Computed values

According to PBEsol, Ti$_{2}$TaNbO$_{8}$ (Pm, #6) has a volume per atom of 11.1 Å³/atom.